Computed values

[HSE06 (partly with r2SCAN force constants) + T-matrix and Boltzmann transport] 4H-carborundum, substitutional F on the C site, 4H, C(h) site, q = +1, F off-site after relaxation, no phonon-carrier scattering, n_def = 1e20 cm⁻³ (remark: the same calculation in r2SCAN missed its lab check on dopants that give free carriers; from a small supercell, whose images affect the defect strongly): average phonon-defect scattering rate at 2 THz due to the mass difference only = 0.0044 ns⁻¹, average phonon-defect scattering rate at 3 THz due to the mass difference only = 0.023 ns⁻¹, average phonon-defect scattering rate at 4 THz due to the mass difference only = 0.075 ns⁻¹, average phonon-defect scattering rate at 6 THz due to the mass difference only = 0.44 ns⁻¹, average phonon-defect scattering rate at 8 THz due to the mass difference only = 2.5 ns⁻¹, average phonon-defect scattering rate at 12 THz due to the mass difference only = 2.6 ns⁻¹
[r2SCAN with HSE06 band edges + a polaron self-interaction correction] InAl7N8 [Cm], substitutional Mg on the In site, atomically ordered alloy (remark: such peaks were too low in GaN; this method missed its lab check on levels): emission maximum assuming radiative electron capture by a center of charge 0 = 2.86 eV
[LAK on r2SCAN geometries] amorphous 2:2:1 indium-gallium-zinc oxide, O atom (bonded to 2 In and 1 Ga; 3.29 Å from the defect) at interstitial H (charge -1; as a hydroxyl; nearest metals Ga at 2.3 Å, In at 2.4 Å, In at 2.4 Å, Zn at 2.5 Å and Ga at 2.5 Å) (remark: such values missed their lab check; a learned potential made the glass; it may ionize in a larger cell; metals trap two of the electrons, and in HSE06 such forms are almost never as stable as charge +1): oxygen-17 quadrupolar coupling C_Q = 5.68 MHz
[r2SCAN+rVV10] a shorted capacitor of polar (Pca21) Hf0.5Zr0.5O2 (001) between Ti-ended TiN(111) electrodes, 10 cation planes thick, ordered alloy, rock-salt TiN strained to fit the film, abrupt single-domain model, polarization counted from cubic fluorite, at the interface that the polarization points toward (remark: not checked against measurements; the film became distorted at an interface; the film reconstructed here): areal density of O(film)–Ti(electrode) contacts = 22.7 per nm², d_min(O_film–Ti_electrode) = 2.08 angstrom, average contact length d_avg from oxygen in the film to titanium in the electrode = 2.19 angstrom, areal density of Hf(film)–Ti(electrode) contacts = 12.6 per nm², d_min(Hf_film–Ti_electrode) = 2.86 angstrom, average contact length d_avg from hafnium in the film to titanium in the electrode = 3.26 angstrom
[HSE06 on r2SCAN geometries] low-density a-InGaZnO4 (ρ = 5.24 g/cm³), O atom (bonded to 1 In, 1 Ga and 1 Zn at 1.85 to 2.11 Å), undefected host, quenched structure no. 2 (remark: such values missed their lab check; a learned potential made the glass): oxygen-17 quadrupolar coupling C_Q = 6.64 MHz
[HSE06] near-interface V_O, SiO2 on Si-strained Si0.75Ge0.25(001), 0.2-Å depth into Si0.75Ge0.25 relative to interface 2, bonded to 2 Si atoms (remark: one site in one model): net magnetic moment (spin only) in charge state +2 = 0.00 μ_B, shortest Si-Si distance across the vacancy in charge state +2 = 4.89 angstrom
[HSE06 on r2SCAN geometries] crystalline InGaZnO4 (R3m) at a substitutional Sc doping level of 3.1×10²¹/cm³ (Zn-site fraction 25%), crystal with separate Ga and Zn layers, neutral dopants in a periodic supercell, undoped r2SCAN lattice parameters, without SOC (remark: not checked against measurements): energy shift of the bottom of the conduction band on doping, with the cores of the host atoms lined up = -0.249 eV, band-unfolding weight of the CBM state = 98 %, scandium character of the conduction band edge = 1.6 %
[r²SCAN] amorphous 1:2:1 indium-gallium-zinc oxide, 11 O atoms (those within 4 Å of the defect) at an O vacancy holding one H (charge -1; as H on metal; the missing O was bonded to 1 In and 2 Ga; nearest metals Ga at 1.9 Å, In at 2.5 Å, Ga at 2.7 Å, In at 3.0 Å and In at 3.6 Å) (remark: not checked against measurements; a learned potential made the glass; metals trap two of the electrons, and in HSE06 such forms are almost never as stable as charge +1; includes a lasting rearrangement of the glass; without the cell's charged background, about 0.2 eV higher per unit of positive charge): average initial-state O 1s BE shift vs. the same atoms in the defect-free cell = 0.02 eV